Computed values

| Crystal | Symmetry | Theory | Result |
|---|---|---|---|
| Ge₂CO₂ | I4̄m2 | PBE+D3 | arithmetic mean of the Voigt and Reuss shear moduli 48.53 GPa; polycrystalline Young's modulus (Hill) 115.5 GPa; elastic stiffness coefficient c11 310.6 GPa; elastic stiffness coefficient c12 -0.82 GPa; elastic stiffness coefficient c13 27.45 GPa |
| KNiHf₂F₁₁ | C2/m | r2SCAN meta-GGA | net magnetization 0.1 μB per atom |